Relaxed structures from a DFT study of N2O adsorbed on Ir(111) precovered with 1.9 (Cp) per nm²

They can include metastable forms and reference structures, such as a clean host or a free molecule. Learned potentials proposed many of the starting structures, and made any amorphous part.

A slab (C15H15Ir150N2O), relaxed in rev-vdW-DF2 with the first 100 atoms held:
183
Lattice="13.643 0 0 -6.8215 11.8152 0 0 0 27.5" pbc="T T F"
Ir 1.364 0.788 6
Ir 4.093 0.788 6
Ir 6.821 0.788 6
Ir 9.55 0.788 6
Ir 12.279 0.788 6
Ir 0 3.151 6
Ir 2.729 3.151 6
Ir 5.457 3.151 6
Ir 8.186 3.151 6
Ir 10.914 3.151 6
Ir -1.364 5.514 6
Ir 1.364 5.514 6
Ir 4.093 5.514 6
Ir 6.822 5.514 6
Ir 9.55 5.514 6
Ir -2.729 7.877 6
Ir 0 7.877 6
Ir 2.729 7.877 6
Ir 5.457 7.877 6
Ir 8.186 7.877 6
Ir -4.093 10.24 6
Ir -1.364 10.24 6
Ir 1.364 10.24 6
Ir 4.093 10.24 6
Ir 6.822 10.24 6
Ir 0 0 8.228
Ir 2.729 0 8.228
Ir 5.457 0 8.228
Ir 8.186 0 8.228
Ir 10.914 0 8.228
Ir -1.364 2.363 8.228
Ir 1.364 2.363 8.228
Ir 4.093 2.363 8.228
Ir 6.822 2.363 8.228
Ir 9.55 2.363 8.228
Ir -2.729 4.726 8.228
Ir 0 4.726 8.228
Ir 2.729 4.726 8.228
Ir 5.457 4.726 8.228
Ir 8.186 4.726 8.228
Ir -4.093 7.089 8.228
Ir -1.364 7.089 8.228
Ir 1.364 7.089 8.228
Ir 4.093 7.089 8.228
Ir 6.821 7.089 8.228
Ir -5.457 9.452 8.228
Ir -2.729 9.452 8.228
Ir 0 9.452 8.228
Ir 2.729 9.452 8.228
Ir 5.457 9.452 8.228
Ir 0 1.575 10.456
Ir 2.729 1.575 10.456
Ir 5.457 1.575 10.456
Ir 8.186 1.575 10.456
Ir 10.914 1.575 10.456
Ir -1.364 3.938 10.456
Ir 1.364 3.938 10.456
Ir 4.093 3.938 10.456
Ir 6.822 3.938 10.456
Ir 9.55 3.938 10.456
Ir -2.729 6.301 10.456
Ir 0 6.301 10.456
Ir 2.729 6.301 10.456
Ir 5.457 6.301 10.456
Ir 8.186 6.301 10.456
Ir -4.093 8.665 10.456
Ir -1.364 8.665 10.456
Ir 1.364 8.665 10.456
Ir 4.093 8.665 10.456
Ir 6.821 8.665 10.456
Ir -5.457 11.027 10.456
Ir -2.729 11.027 10.456
Ir 0 11.027 10.456
Ir 2.729 11.027 10.456
Ir 5.457 11.027 10.456
Ir 1.364 0.788 12.684
Ir 4.093 0.788 12.684
Ir 6.821 0.788 12.684
Ir 9.55 0.788 12.684
Ir 12.279 0.788 12.684
Ir 0 3.151 12.684
Ir 2.729 3.151 12.684
Ir 5.457 3.151 12.684
Ir 8.186 3.151 12.684
Ir 10.914 3.151 12.684
Ir -1.364 5.514 12.684
Ir 1.364 5.514 12.684
Ir 4.093 5.514 12.684
Ir 6.822 5.514 12.684
Ir 9.55 5.514 12.684
Ir -2.729 7.877 12.684
Ir 0 7.877 12.684
Ir 2.729 7.877 12.684
Ir 5.457 7.877 12.684
Ir 8.186 7.877 12.684
Ir -4.093 10.24 12.684
Ir -1.364 10.24 12.684
Ir 1.364 10.24 12.684
Ir 4.093 10.24 12.684
Ir 6.822 10.24 12.684
Ir 0.008 0.001 14.896
Ir 2.733 0.003 14.909
Ir 8.19 0.009 14.896
Ir 10.925 0.019 14.909
Ir 1.382 2.362 14.915
Ir 4.081 2.36 14.907
Ir 6.826 2.362 14.902
Ir 9.556 2.367 14.91
Ir 12.27 2.357 14.904
Ir 0.002 4.736 14.903
Ir 2.734 4.732 14.894
Ir 5.462 4.741 14.912
Ir 8.2 4.723 14.906
Ir 10.908 4.717 14.896
Ir -4.092 7.09 14.888
Ir -1.348 7.084 14.935
Ir 1.367 7.083 14.913
Ir 4.099 7.093 14.909
Ir 6.802 7.083 14.906
Ir -0.013 9.449 14.913
Ir 5.443 9.443 14.91
Ir -5.456 9.463 14.898
Ir -2.716 9.463 14.931
Ir 2.741 9.454 14.906
Ir -1.375 11.811 14.9
Ir -0.011 1.587 17.049
Ir 5.48 1.591 17.044
Ir 6.807 3.947 17.049
Ir -1.34 3.955 17.038
Ir -4.106 8.627 17.048
Ir 1.369 8.712 17.039
Ir 4.094 3.928 17.052
Ir 1.359 3.952 17.069
Ir -2.773 6.303 17.063
Ir 2.719 6.286 17.122
Ir 8.196 6.314 17.065
Ir -1.352 8.67 17.14
Ir 6.849 8.678 17.052
Ir -5.482 11.018 17.144
Ir 0.013 11.037 17.061
Ir 2.73 11.021 17.05
Ir 5.47 11.042 17.065
Ir 8.159 1.564 17.157
Ir -0.015 6.302 17.197
Ir -2.717 11.024 17.24
Ir 2.715 1.609 17.28
Ir 10.934 1.562 17.275
Ir 9.539 3.967 17.268
Ir 5.469 6.29 17.281
Ir 4.088 8.696 17.266
C 8.684 1.873 19.199
N -0.169 6.571 19.174
C 3.174 6.565 19.184
O -1.255 8.566 19.199
C -4.964 11.299 19.192
C 2.063 0.964 19.281
C 3.47 1.253 19.318
C 10.065 1.301 19.278
C 11.03 2.367 19.314
C 8.882 3.355 19.276
C 10.287 3.658 19.313
C 4.556 6.006 19.28
C 5.512 7.079 19.324
C 3.353 8.045 19.265
C 4.755 8.363 19.316
C -3.59 10.716 19.254
C -2.618 11.772 19.301
H -3.389 9.709 19.625
H 10.247 0.305 19.684
H 1.3 1.626 19.695
H 8.112 4.013 19.68
H 10.713 4.564 19.745
H 4.745 5.008 19.68
H 2.564 8.692 19.654
H -1.622 11.658 19.73
H 7.918 1.43 19.848
H 3.901 2.15 19.763
H 12.025 2.284 19.752
H 2.377 6.113 19.787
H 6.504 7.003 19.771
N -0.664 7.487 19.798
H 5.163 9.267 19.77
H -5.734 10.853 19.833

A slab (C15H15Ir150N2O), relaxed in rev-vdW-DF2 with the first 100 atoms held:
183
Lattice="13.643 0 0 -6.8215 11.8152 0 0 0 27.5" pbc="T T F"
Ir 1.364 0.788 6
Ir 4.093 0.788 6
Ir 6.821 0.788 6
Ir 9.55 0.788 6
Ir 12.279 0.788 6
Ir 0 3.151 6
Ir 2.729 3.151 6
Ir 5.457 3.151 6
Ir 8.186 3.151 6
Ir 10.914 3.151 6
Ir -1.364 5.514 6
Ir 1.364 5.514 6
Ir 4.093 5.514 6
Ir 6.822 5.514 6
Ir 9.55 5.514 6
Ir -2.729 7.877 6
Ir 0 7.877 6
Ir 2.729 7.877 6
Ir 5.457 7.877 6
Ir 8.186 7.877 6
Ir -4.093 10.24 6
Ir -1.364 10.24 6
Ir 1.364 10.24 6
Ir 4.093 10.24 6
Ir 6.822 10.24 6
Ir 0 0 8.228
Ir 2.729 0 8.228
Ir 5.457 0 8.228
Ir 8.186 0 8.228
Ir 10.914 0 8.228
Ir -1.364 2.363 8.228
Ir 1.364 2.363 8.228
Ir 4.093 2.363 8.228
Ir 6.822 2.363 8.228
Ir 9.55 2.363 8.228
Ir -2.729 4.726 8.228
Ir 0 4.726 8.228
Ir 2.729 4.726 8.228
Ir 5.457 4.726 8.228
Ir 8.186 4.726 8.228
Ir -4.093 7.089 8.228
Ir -1.364 7.089 8.228
Ir 1.364 7.089 8.228
Ir 4.093 7.089 8.228
Ir 6.821 7.089 8.228
Ir -5.457 9.452 8.228
Ir -2.729 9.452 8.228
Ir 0 9.452 8.228
Ir 2.729 9.452 8.228
Ir 5.457 9.452 8.228
Ir 0 1.575 10.456
Ir 2.729 1.575 10.456
Ir 5.457 1.575 10.456
Ir 8.186 1.575 10.456
Ir 10.914 1.575 10.456
Ir -1.364 3.938 10.456
Ir 1.364 3.938 10.456
Ir 4.093 3.938 10.456
Ir 6.822 3.938 10.456
Ir 9.55 3.938 10.456
Ir -2.729 6.301 10.456
Ir 0 6.301 10.456
Ir 2.729 6.301 10.456
Ir 5.457 6.301 10.456
Ir 8.186 6.301 10.456
Ir -4.093 8.665 10.456
Ir -1.364 8.665 10.456
Ir 1.364 8.665 10.456
Ir 4.093 8.665 10.456
Ir 6.821 8.665 10.456
Ir -5.457 11.027 10.456
Ir -2.729 11.027 10.456
Ir 0 11.027 10.456
Ir 2.729 11.027 10.456
Ir 5.457 11.027 10.456
Ir 1.364 0.788 12.684
Ir 4.093 0.788 12.684
Ir 6.821 0.788 12.684
Ir 9.55 0.788 12.684
Ir 12.279 0.788 12.684
Ir 0 3.151 12.684
Ir 2.729 3.151 12.684
Ir 5.457 3.151 12.684
Ir 8.186 3.151 12.684
Ir 10.914 3.151 12.684
Ir -1.364 5.514 12.684
Ir 1.364 5.514 12.684
Ir 4.093 5.514 12.684
Ir 6.822 5.514 12.684
Ir 9.55 5.514 12.684
Ir -2.729 7.877 12.684
Ir 0 7.877 12.684
Ir 2.729 7.877 12.684
Ir 5.457 7.877 12.684
Ir 8.186 7.877 12.684
Ir -4.093 10.24 12.684
Ir -1.364 10.24 12.684
Ir 1.364 10.24 12.684
Ir 4.093 10.24 12.684
Ir 6.822 10.24 12.684
Ir 0.009 0.007 14.916
Ir 2.724 0.002 14.915
Ir 5.453 0.017 14.914
Ir 8.189 0.005 14.88
Ir 10.921 0.021 14.911
Ir -1.362 2.365 14.912
Ir 1.362 2.357 14.917
Ir 4.091 2.365 14.913
Ir 6.802 2.355 14.902
Ir 9.568 2.355 14.902
Ir -2.71 4.717 14.898
Ir -0.008 4.725 14.92
Ir 2.738 4.718 14.916
Ir 5.442 4.715 14.901
Ir 8.181 4.727 14.901
Ir -4.09 7.108 14.899
Ir -1.355 7.082 14.928
Ir 1.353 7.081 14.906
Ir 4.1 7.087 14.881
Ir 6.824 7.109 14.899
Ir -2.735 9.443 14.934
Ir -0.016 9.446 14.914
Ir 5.477 9.449 14.913
Ir -5.455 9.456 14.911
Ir 2.728 9.453 14.888
Ir 1.372 3.978 17.038
Ir 6.847 3.954 17.042
Ir 9.514 3.954 17.041
Ir -2.764 6.287 17.05
Ir 8.178 6.267 17.043
Ir -2.698 11.025 17.039
Ir 5.424 11.011 17.038
Ir 0.002 1.572 17.132
Ir 2.723 1.578 17.139
Ir 8.184 1.557 17.059
Ir 2.742 6.328 17.068
Ir 5.433 6.317 17.064
Ir -1.345 8.675 17.136
Ir 1.404 8.695 17.069
Ir 4.077 8.656 17.069
Ir -5.463 11.034 17.134
Ir 0.027 11.036 17.066
Ir 2.712 11.02 17.071
Ir -1.371 3.959 17.238
Ir -0.001 6.332 17.184
Ir -4.082 8.653 17.242
Ir 5.485 1.559 17.28
Ir 10.883 1.552 17.276
Ir 4.085 3.979 17.276
Ir 6.784 8.656 17.277
C -0.497 1.878 19.184
C 3.224 1.869 19.191
C -0.687 3.36 19.248
N -0.172 6.564 19.173
O -1.269 8.552 19.196
C -5.45 10.454 19.186
C 4.605 1.296 19.277
C 11.764 1.309 19.276
C 5.569 2.363 19.315
C 10.803 2.379 19.309
C 3.418 3.352 19.275
C -2.09 3.666 19.293
C 4.824 3.653 19.313
C -4.691 8.182 19.298
C 7.462 8.173 19.312
C 7.012 9.537 19.278
C -4.259 9.551 19.254
H 0.071 4.044 19.635
H -3.289 9.869 19.639
H 4.794 0.304 19.691
H 11.574 0.32 19.694
H 2.654 4.013 19.688
H -2.497 4.579 19.729
H -4.101 7.375 19.733
H 6.059 9.864 19.695
H 0.267 1.442 19.839
H 2.462 1.429 19.846
H 6.561 2.276 19.759
H 9.812 2.297 19.755
H 5.244 4.557 19.755
H 6.897 7.352 19.755
N -0.688 7.472 19.793
H -5.448 11.333 19.841

A slab (C15H15Ir150N2O), relaxed in rev-vdW-DF2 with the first 100 atoms held:
183
Lattice="13.643 0 0 -6.8215 11.8152 0 0 0 27.5" pbc="T T F"
Ir 1.364 0.788 6
Ir 4.093 0.788 6
Ir 6.821 0.788 6
Ir 9.55 0.788 6
Ir 12.279 0.788 6
Ir 0 3.151 6
Ir 2.729 3.151 6
Ir 5.457 3.151 6
Ir 8.186 3.151 6
Ir 10.914 3.151 6
Ir -1.364 5.514 6
Ir 1.364 5.514 6
Ir 4.093 5.514 6
Ir 6.822 5.514 6
Ir 9.55 5.514 6
Ir -2.729 7.877 6
Ir 0 7.877 6
Ir 2.729 7.877 6
Ir 5.457 7.877 6
Ir 8.186 7.877 6
Ir -4.093 10.24 6
Ir -1.364 10.24 6
Ir 1.364 10.24 6
Ir 4.093 10.24 6
Ir 6.822 10.24 6
Ir 0 0 8.228
Ir 2.729 0 8.228
Ir 5.457 0 8.228
Ir 8.186 0 8.228
Ir 10.914 0 8.228
Ir -1.364 2.363 8.228
Ir 1.364 2.363 8.228
Ir 4.093 2.363 8.228
Ir 6.822 2.363 8.228
Ir 9.55 2.363 8.228
Ir -2.729 4.726 8.228
Ir 0 4.726 8.228
Ir 2.729 4.726 8.228
Ir 5.457 4.726 8.228
Ir 8.186 4.726 8.228
Ir -4.093 7.089 8.228
Ir -1.364 7.089 8.228
Ir 1.364 7.089 8.228
Ir 4.093 7.089 8.228
Ir 6.821 7.089 8.228
Ir -5.457 9.452 8.228
Ir -2.729 9.452 8.228
Ir 0 9.452 8.228
Ir 2.729 9.452 8.228
Ir 5.457 9.452 8.228
Ir 0 1.575 10.456
Ir 2.729 1.575 10.456
Ir 5.457 1.575 10.456
Ir 8.186 1.575 10.456
Ir 10.914 1.575 10.456
Ir -1.364 3.938 10.456
Ir 1.364 3.938 10.456
Ir 4.093 3.938 10.456
Ir 6.822 3.938 10.456
Ir 9.55 3.938 10.456
Ir -2.729 6.301 10.456
Ir 0 6.301 10.456
Ir 2.729 6.301 10.456
Ir 5.457 6.301 10.456
Ir 8.186 6.301 10.456
Ir -4.093 8.665 10.456
Ir -1.364 8.665 10.456
Ir 1.364 8.665 10.456
Ir 4.093 8.665 10.456
Ir 6.821 8.665 10.456
Ir -5.457 11.027 10.456
Ir -2.729 11.027 10.456
Ir 0 11.027 10.456
Ir 2.729 11.027 10.456
Ir 5.457 11.027 10.456
Ir 1.364 0.788 12.684
Ir 4.093 0.788 12.684
Ir 6.821 0.788 12.684
Ir 9.55 0.788 12.684
Ir 12.279 0.788 12.684
Ir 0 3.151 12.684
Ir 2.729 3.151 12.684
Ir 5.457 3.151 12.684
Ir 8.186 3.151 12.684
Ir 10.914 3.151 12.684
Ir -1.364 5.514 12.684
Ir 1.364 5.514 12.684
Ir 4.093 5.514 12.684
Ir 6.822 5.514 12.684
Ir 9.55 5.514 12.684
Ir -2.729 7.877 12.684
Ir 0 7.877 12.684
Ir 2.729 7.877 12.684
Ir 5.457 7.877 12.684
Ir 8.186 7.877 12.684
Ir -4.093 10.24 12.684
Ir -1.364 10.24 12.684
Ir 1.364 10.24 12.684
Ir 4.093 10.24 12.684
Ir 6.822 10.24 12.684
Ir 2.725 0.001 14.906
Ir 5.454 0.001 14.893
Ir 8.187 0.017 14.902
Ir 10.919 0.018 14.903
Ir 1.38 2.357 14.909
Ir 4.077 2.364 14.914
Ir 6.831 2.351 14.917
Ir 9.552 2.361 14.909
Ir 12.272 2.351 14.912
Ir 0.002 4.736 14.902
Ir 2.732 4.731 14.896
Ir 5.463 4.74 14.914
Ir 8.186 4.719 14.893
Ir 10.913 4.719 14.893
Ir -4.093 7.09 14.889
Ir -1.35 7.085 14.935
Ir 1.364 7.08 14.914
Ir 4.096 7.092 14.907
Ir 6.803 7.081 14.906
Ir -0.013 9.447 14.912
Ir 5.444 9.445 14.909
Ir -5.465 9.467 14.91
Ir -2.724 9.456 14.922
Ir 2.741 9.455 14.91
Ir -6.805 11.809 14.907
Ir -0.014 1.592 17.047
Ir -1.338 3.953 17.047
Ir -4.109 8.621 17.045
Ir 1.363 8.712 17.037
Ir 2.732 11.019 17.044
Ir 5.469 1.583 17.054
Ir 4.09 3.926 17.057
Ir 1.36 3.954 17.066
Ir 6.809 3.95 17.052
Ir 9.548 3.97 17.14
Ir -2.776 6.295 17.07
Ir 2.717 6.286 17.12
Ir 8.193 6.298 17.064
Ir -1.362 8.674 17.143
Ir 6.837 8.671 17.051
Ir -2.712 11.031 17.12
Ir -0.008 11.035 17.062
Ir 5.458 11.035 17.058
Ir -0.02 6.305 17.2
Ir 2.729 1.606 17.281
Ir 8.157 1.575 17.276
Ir 10.942 1.581 17.273
Ir 5.467 6.285 17.282
Ir 4.084 8.696 17.267
Ir -5.474 11.009 17.268
C 9.548 3.397 19.192
N -0.158 6.598 19.174
C 3.171 6.566 19.182
O -1.276 8.576 19.201
C -3.182 11.281 19.181
C 3.441 0.943 19.277
C 8.816 1.115 19.318
C 10.306 1.126 19.316
C 2.036 1.245 19.325
C 8.368 2.481 19.275
C 10.739 2.497 19.273
C 4.551 6.004 19.28
C 5.51 7.074 19.324
C 3.352 8.046 19.264
C 4.756 8.36 19.316
C -4.556 10.704 19.265
C -5.526 11.764 19.319
H 4.216 1.601 19.674
H 7.412 2.818 19.679
H 11.691 2.85 19.671
H 4.736 5.006 19.679
H 2.566 8.694 19.657
H -4.725 9.699 19.655
H 8.248 0.295 19.759
H 10.881 0.314 19.764
H 1.615 2.143 19.779
H 9.546 4.293 19.825
H 2.373 6.116 19.785
H 6.502 6.993 19.772
N -0.661 7.511 19.796
H 5.166 9.261 19.774
H -2.392 10.808 19.777
H -6.513 11.672 19.775

A slab (C15H15Ir150N2O), relaxed in rev-vdW-DF2 with the first 100 atoms held:
183
Lattice="13.643 0 0 -6.8215 11.8152 0 0 0 27.5" pbc="T T F"
Ir 1.364 0.788 6
Ir 4.093 0.788 6
Ir 6.821 0.788 6
Ir 9.55 0.788 6
Ir 12.279 0.788 6
Ir 0 3.151 6
Ir 2.729 3.151 6
Ir 5.457 3.151 6
Ir 8.186 3.151 6
Ir 10.914 3.151 6
Ir -1.364 5.514 6
Ir 1.364 5.514 6
Ir 4.093 5.514 6
Ir 6.822 5.514 6
Ir 9.55 5.514 6
Ir -2.729 7.877 6
Ir 0 7.877 6
Ir 2.729 7.877 6
Ir 5.457 7.877 6
Ir 8.186 7.877 6
Ir -4.093 10.24 6
Ir -1.364 10.24 6
Ir 1.364 10.24 6
Ir 4.093 10.24 6
Ir 6.822 10.24 6
Ir 0 0 8.228
Ir 2.729 0 8.228
Ir 5.457 0 8.228
Ir 8.186 0 8.228
Ir 10.914 0 8.228
Ir -1.364 2.363 8.228
Ir 1.364 2.363 8.228
Ir 4.093 2.363 8.228
Ir 6.822 2.363 8.228
Ir 9.55 2.363 8.228
Ir -2.729 4.726 8.228
Ir 0 4.726 8.228
Ir 2.729 4.726 8.228
Ir 5.457 4.726 8.228
Ir 8.186 4.726 8.228
Ir -4.093 7.089 8.228
Ir -1.364 7.089 8.228
Ir 1.364 7.089 8.228
Ir 4.093 7.089 8.228
Ir 6.821 7.089 8.228
Ir -5.457 9.452 8.228
Ir -2.729 9.452 8.228
Ir 0 9.452 8.228
Ir 2.729 9.452 8.228
Ir 5.457 9.452 8.228
Ir 0 1.575 10.456
Ir 2.729 1.575 10.456
Ir 5.457 1.575 10.456
Ir 8.186 1.575 10.456
Ir 10.914 1.575 10.456
Ir -1.364 3.938 10.456
Ir 1.364 3.938 10.456
Ir 4.093 3.938 10.456
Ir 6.822 3.938 10.456
Ir 9.55 3.938 10.456
Ir -2.729 6.301 10.456
Ir 0 6.301 10.456
Ir 2.729 6.301 10.456
Ir 5.457 6.301 10.456
Ir 8.186 6.301 10.456
Ir -4.093 8.665 10.456
Ir -1.364 8.665 10.456
Ir 1.364 8.665 10.456
Ir 4.093 8.665 10.456
Ir 6.821 8.665 10.456
Ir -5.457 11.027 10.456
Ir -2.729 11.027 10.456
Ir 0 11.027 10.456
Ir 2.729 11.027 10.456
Ir 5.457 11.027 10.456
Ir 1.364 0.788 12.684
Ir 4.093 0.788 12.684
Ir 6.821 0.788 12.684
Ir 9.55 0.788 12.684
Ir 12.279 0.788 12.684
Ir 0 3.151 12.684
Ir 2.729 3.151 12.684
Ir 5.457 3.151 12.684
Ir 8.186 3.151 12.684
Ir 10.914 3.151 12.684
Ir -1.364 5.514 12.684
Ir 1.364 5.514 12.684
Ir 4.093 5.514 12.684
Ir 6.822 5.514 12.684
Ir 9.55 5.514 12.684
Ir -2.729 7.877 12.684
Ir 0 7.877 12.684
Ir 2.729 7.877 12.684
Ir 5.457 7.877 12.684
Ir 8.186 7.877 12.684
Ir -4.093 10.24 12.684
Ir -1.364 10.24 12.684
Ir 1.364 10.24 12.684
Ir 4.093 10.24 12.684
Ir 6.822 10.24 12.684
Ir 0.001 0 14.909
Ir 9.537 2.349 14.912
Ir -1.347 2.351 14.914
Ir 1.351 2.365 14.932
Ir 4.089 2.365 14.907
Ir 6.838 2.351 14.902
Ir -2.726 4.72 14.884
Ir 0.011 4.736 14.931
Ir 2.717 4.736 14.937
Ir 5.452 4.746 14.904
Ir 8.182 4.72 14.88
Ir -4.092 7.091 14.883
Ir -1.353 7.086 14.898
Ir 1.374 7.08 14.932
Ir 4.091 7.089 14.91
Ir 6.807 7.083 14.905
Ir -5.458 9.468 14.906
Ir -2.726 9.456 14.879
Ir 0.006 9.463 14.913
Ir 2.735 9.455 14.913
Ir 5.452 9.456 14.913
Ir -4.113 11.81 14.903
Ir -1.346 11.804 14.903
Ir 1.364 11.814 14.911
Ir 4.091 11.806 14.914
Ir 5.431 1.589 17.042
Ir 10.912 1.607 17.037
Ir 6.87 8.641 17.032
Ir 1.336 8.659 17.041
Ir 2.768 1.582 17.052
Ir -1.415 3.933 17.057
Ir 1.343 3.95 17.146
Ir 4.107 3.898 17.053
Ir 6.84 3.947 17.056
Ir 9.545 3.965 17.073
Ir -2.747 6.3 17.072
Ir 8.215 6.287 17.061
Ir -4.068 8.646 17.062
Ir -1.388 8.658 17.065
Ir 4.1 8.675 17.123
Ir -2.731 11.003 17.059
Ir 2.73 11.022 17.135
Ir 5.451 11.025 17.128
Ir -0.03 6.295 17.171
Ir -0.012 1.583 17.258
Ir 8.188 1.607 17.273
Ir 2.751 6.311 17.255
Ir 5.514 6.297 17.252
Ir -5.43 10.989 17.259
Ir -0.033 11.004 17.274
O 1.097 4.064 19.195
N 0.01 6.061 19.16
C 5.362 7.249 19.25
C 4.154 8.127 19.178
C 2.224 11.309 19.186
C 5.946 11.288 19.183
C 13.001 0.949 19.273
C 8.851 0.976 19.27
C 0.769 1.208 19.306
C 7.446 1.279 19.309
C 3.475 5.837 19.308
C 4.957 5.872 19.305
C 2.994 7.19 19.271
C 0.843 10.737 19.272
C 7.311 10.682 19.259
C -5.342 11.722 19.307
C -0.121 11.804 19.31
H 6.32 7.605 19.633
H 9.617 1.635 19.682
H 12.261 1.63 19.697
H 1.2 2.12 19.719
H 2.921 4.999 19.726
H 5.55 5.073 19.749
H 2.034 7.493 19.69
H 0.653 9.744 19.685
H 7.48 9.678 19.651
H -4.352 11.609 19.75
H 7.026 2.182 19.753
N 0.473 5.145 19.801
H 4.139 9.011 19.827
H 2.985 10.869 19.843
H 5.173 10.863 19.834
H -1.113 11.717 19.754

A slab (C15H15Ir150N2O), relaxed in rev-vdW-DF2 with the first 100 atoms held:
183
Lattice="13.643 0 0 -6.8215 11.8152 0 0 0 27.5" pbc="T T F"
Ir 1.364 0.788 6
Ir 4.093 0.788 6
Ir 6.821 0.788 6
Ir 9.55 0.788 6
Ir 12.279 0.788 6
Ir 0 3.151 6
Ir 2.729 3.151 6
Ir 5.457 3.151 6
Ir 8.186 3.151 6
Ir 10.914 3.151 6
Ir -1.364 5.514 6
Ir 1.364 5.514 6
Ir 4.093 5.514 6
Ir 6.822 5.514 6
Ir 9.55 5.514 6
Ir -2.729 7.877 6
Ir 0 7.877 6
Ir 2.729 7.877 6
Ir 5.457 7.877 6
Ir 8.186 7.877 6
Ir -4.093 10.24 6
Ir -1.364 10.24 6
Ir 1.364 10.24 6
Ir 4.093 10.24 6
Ir 6.822 10.24 6
Ir 0 0 8.228
Ir 2.729 0 8.228
Ir 5.457 0 8.228
Ir 8.186 0 8.228
Ir 10.914 0 8.228
Ir -1.364 2.363 8.228
Ir 1.364 2.363 8.228
Ir 4.093 2.363 8.228
Ir 6.822 2.363 8.228
Ir 9.55 2.363 8.228
Ir -2.729 4.726 8.228
Ir 0 4.726 8.228
Ir 2.729 4.726 8.228
Ir 5.457 4.726 8.228
Ir 8.186 4.726 8.228
Ir -4.093 7.089 8.228
Ir -1.364 7.089 8.228
Ir 1.364 7.089 8.228
Ir 4.093 7.089 8.228
Ir 6.821 7.089 8.228
Ir -5.457 9.452 8.228
Ir -2.729 9.452 8.228
Ir 0 9.452 8.228
Ir 2.729 9.452 8.228
Ir 5.457 9.452 8.228
Ir 0 1.575 10.456
Ir 2.729 1.575 10.456
Ir 5.457 1.575 10.456
Ir 8.186 1.575 10.456
Ir 10.914 1.575 10.456
Ir -1.364 3.938 10.456
Ir 1.364 3.938 10.456
Ir 4.093 3.938 10.456
Ir 6.822 3.938 10.456
Ir 9.55 3.938 10.456
Ir -2.729 6.301 10.456
Ir 0 6.301 10.456
Ir 2.729 6.301 10.456
Ir 5.457 6.301 10.456
Ir 8.186 6.301 10.456
Ir -4.093 8.665 10.456
Ir -1.364 8.665 10.456
Ir 1.364 8.665 10.456
Ir 4.093 8.665 10.456
Ir 6.821 8.665 10.456
Ir -5.457 11.027 10.456
Ir -2.729 11.027 10.456
Ir 0 11.027 10.456
Ir 2.729 11.027 10.456
Ir 5.457 11.027 10.456
Ir 1.364 0.788 12.684
Ir 4.093 0.788 12.684
Ir 6.821 0.788 12.684
Ir 9.55 0.788 12.684
Ir 12.279 0.788 12.684
Ir 0 3.151 12.684
Ir 2.729 3.151 12.684
Ir 5.457 3.151 12.684
Ir 8.186 3.151 12.684
Ir 10.914 3.151 12.684
Ir -1.364 5.514 12.684
Ir 1.364 5.514 12.684
Ir 4.093 5.514 12.684
Ir 6.822 5.514 12.684
Ir 9.55 5.514 12.684
Ir -2.729 7.877 12.684
Ir 0 7.877 12.684
Ir 2.729 7.877 12.684
Ir 5.457 7.877 12.684
Ir 8.186 7.877 12.684
Ir -4.093 10.24 12.684
Ir -1.364 10.24 12.684
Ir 1.364 10.24 12.684
Ir 4.093 10.24 12.684
Ir 6.822 10.24 12.684
Ir 0.004 0.001 14.912
Ir 5.454 0 14.894
Ir 8.186 -0.001 14.893
Ir -1.345 2.362 14.919
Ir 1.356 2.356 14.907
Ir 4.09 2.377 14.912
Ir 6.82 2.382 14.902
Ir 9.552 2.365 14.891
Ir -2.727 4.743 14.91
Ir -0.001 4.739 14.909
Ir 2.738 4.715 14.915
Ir 5.456 4.723 14.912
Ir 8.177 4.718 14.909
Ir -4.085 7.076 14.917
Ir -1.363 7.083 14.914
Ir 1.353 7.075 14.916
Ir 4.101 7.084 14.903
Ir 6.817 7.085 14.904
Ir -2.728 9.443 14.897
Ir -0.005 9.44 14.899
Ir 2.731 9.448 14.893
Ir -5.451 9.467 14.917
Ir 5.465 9.455 14.899
Ir -4.108 11.806 14.909
Ir 4.104 11.811 14.896
Ir 5.46 1.532 17.045
Ir 2.742 1.58 17.049
Ir 8.203 1.561 17.071
Ir 10.88 1.587 17.052
Ir -1.37 3.92 17.052
Ir 1.365 3.94 17.064
Ir 9.544 3.914 17.069
Ir 2.717 6.317 17.055
Ir 8.197 6.306 17.054
Ir 6.819 8.641 17.058
Ir -4.105 8.671 17.055
Ir -1.36 8.698 17.142
Ir 1.401 8.687 17.056
Ir 4.086 8.67 17.075
Ir -2.707 11.025 17.065
Ir 0.003 11.04 17.078
Ir 2.719 11.026 17.073
Ir 5.428 11.01 17.14
Ir 5.456 6.331 17.156
Ir -0.013 1.597 17.27
Ir 4.069 3.932 17.273
Ir 6.848 3.928 17.274
Ir -2.753 6.296 17.276
Ir 0.027 6.303 17.279
Ir -5.441 11.004 17.276
C 5.458 5.732 19.2
C -1.367 8.123 19.195
C 5.932 11.294 19.192
C 12.941 0.959 19.271
C 0.702 1.268 19.315
C 4.716 3.453 19.314
C 6.206 3.455 19.314
C 4.274 4.82 19.276
C 6.644 4.824 19.278
C -2.105 5.843 19.317
C -0.614 5.849 19.32
C -2.549 7.21 19.274
C -0.18 7.22 19.277
C 7.313 10.728 19.275
C -5.368 11.796 19.317
H 12.16 1.609 19.669
H 6.78 2.635 19.748
H 3.32 5.161 19.681
H 7.599 5.164 19.68
H -3.506 7.549 19.673
H 0.775 7.569 19.673
H 7.498 9.729 19.675
H 1.118 2.173 19.762
H 4.15 2.631 19.753
H -2.674 5.023 19.759
H -0.041 5.036 19.767
H 5.455 6.621 19.843
H -1.367 9.021 19.823
H 5.155 10.845 19.821
H -4.373 11.711 19.756
N 0.457 10.931 20.595
N 1.544 11.259 20.62
O 2.681 11.605 20.622
